{"formula": "O_i in low-density a-InGaZnO₄ (ρ = 5.53 g/cm³)", "case": "charge 0, as a peroxide ion, with O bonded to In at 2.29 Å, In at 2.29 Å, and O bonded to In at 2.12 Å, In at 2.22 Å, In at 2.31 Å", "xc": "r2SCAN meta-GGA", "remark": "a learned potential made the glass", "O–O bond distance [Å]": 1.529, "highest harmonic LVM wavenumber of the defect in a rigid host [1/cm]": 812, "average Bader effective charge of the O in question [e]": -0.72}
{"formula": "amorphous In-Ga-O (In:Ga = 3:1) containing one interstitial O₂ molecule", "case": "charge -1, as a superoxide ion, with O bonded to In at 2.33 Å, In at 2.47 Å, and O bonded to In at 2.24 Å", "xc": "r2SCAN meta-GGA", "remark": "a learned potential made the glass", "O–O bond distance [Å]": 1.313, "highest harmonic LVM wavenumber of the defect in a rigid host [1/cm]": 1216, "average Bader effective charge of the O in question [e]": -0.40}
{"formula": "self-trapped holes (peroxide, charge state +2) in amorphous In-Zn-O (In:Zn = 1:2)", "case": "charge +2, as a peroxide ion, with O bonded to Zn at 1.93 Å, In at 2.17 Å, Zn at 2.29 Å, and O bonded to Zn at 2.05 Å, In at 2.29 Å", "xc": "r2SCAN meta-GGA", "remark": "a learned potential made the glass; the holes would rather be in the valence band", "O–O bond distance [Å]": 1.499, "highest harmonic LVM wavenumber of the defect in a rigid host [1/cm]": 812, "average Bader effective charge of the O in question [e]": -0.70}
{"formula": "peroxo species hosting self-trapped holes (charge state +2) in amorphous In-Ga-Zn-O (cation composition 3:2:1)", "case": "charge +2, as a peroxide ion, with O bonded to In at 2.24 Å, In at 2.29 Å, In at 2.45 Å, and O bonded to Ga at 2.00 Å, Zn at 2.02 Å", "xc": "r2SCAN meta-GGA", "remark": "a learned potential made the glass; the holes would rather be in the valence band", "O–O bond distance [Å]": 1.494, "highest harmonic LVM wavenumber of the defect in a rigid host [1/cm]": 828, "average Bader effective charge of the O in question [e]": -0.71}